DFT results

Within PBEsol, W₄CuAgAl₆ in C2/m is found to have an incompressibility of 172 GPa.